Crystal & Symmetry & Case & Method & Result \\
\hline
trigonal Ta2HfC3 & P-3m1 & ε_biax = -2.4% in the (0001) plane & SevenNet-0 (machine-learned potential) & energy relative to the unstrained cell 16.88 meV/atom; mean in-plane stress, positive in tension -9.703 GPa \\
rock-salt PbTe & Fm-3m & -1.2% uniaxial strain along [001] & DFT-LDA & energy relative to the unstrained cell 2.159 meV/atom; uniaxial stress, positive in tension -1.791 GPa \\
rock-salt InN & Fm-3m & +2.4% biaxial strain in the (001) plane, other dimensions held & DFT (PBEsol) & energy relative to the unstrained cell 15.91 meV/atom; mean in-plane stress, positive in tension 8.364 GPa \\
Ta6O & C2/m & -3% biaxial strain in the (001) plane, other dimensions held & MACE-MPA-0 (machine-learned potential) & energy relative to the unstrained cell 58.95 meV/atom; mean in-plane stress, positive in tension -20.88 GPa \\
hexagonal SrKCO3F & P-6m2 & +4.5% [0001] uniaxial strain, lateral dimensions fixed & CHGNet 0.3.0 (machine-learned potential) & energy relative to the unstrained cell 7.396 meV/atom; uniaxial stress, positive in tension 2.822 GPa \\
hexagonal Al5Co2 & P63/mmc & ε_biax = +0.8% in the (0001) plane & MEAM (force field) & energy relative to the unstrained cell 0.813 meV/atom; mean in-plane stress, positive in tension 1.204 GPa \\
WZ aluminum arsenide & - & +0.75% [1-100] uniaxial strain & DFT-LDA & energy relative to the unstrained cell 0.403 meV/atom; uniaxial stress, positive in tension 0.817 GPa \\
tetragonal stannous fluoride (SnF2) & P41212 & -0.8% [100] uniaxial strain & DFT (PBE) & energy relative to the unstrained cell 0.016 meV/atom; uniaxial stress, positive in tension -0.065 GPa \\